DFT results

Calculations on MgTlO6I (P312) with MACE-MPA-0 (machine-learned potential) yield an average volume per atom of 13 Å^3/atom.